Calculated properties

Crystal; Case; Functional; Remark; Arrhenius activation energy for reaction from the adsorbed state (250 °C) [eV]; Decadic logarithm of the rate coefficient in s⁻¹ for reaction out of the adsorbed state at 250 °C; log10(k_rev/s⁻¹) at 250 °C; log10 of the reactive uptake coefficient at 250 °C
amorphous SiO2 surface with an OH density of 4.1 nm⁻²; reaction O-H* + hexyne → O-(hexyne·H)* (hexyne = 3-hexyne), 1.45 nm² cell, gas at 10 Pa; transition-state theory on rev-vdW-DF2//r²SCAN+rVV10; "this method missed its lab check on sticking probabilities; one patch of a glass that a learned potential made; the slab has a lower form"; 1.31; -1.7; -5.8; -11.2